Simulation summary

When the (0001) face of Ti (space group P6/mmm) (12.1 Å film) is calculated with GGA-PBE, the surface energy is 1.9 J/m2. In experiments on Ti (P63/mmc), the mean surface energy is 1.7 J/m². When the (100) surface of GaAlP2 (space group P-4m2) (9.7 Å film) is calculated with GGA-PBEsol (remark: doubtful: it includes the strain energy of another functional's geometry), the surface energy is 0.9 J/m2. When the (10-10) face of TiAlC2 (space group R-3m) (4.4 Å film) is calculated with PET-OMAD-S (machine-learned potential), the surface energy is 2.5 J/m2. When the (110) surface of TaTe4 (space group P4/mcc) (9.4 Å film) is calculated with GGA-PBEsol (remark: doubtful: it includes the strain energy of another functional's geometry), the surface energy is 0.2 J/m2.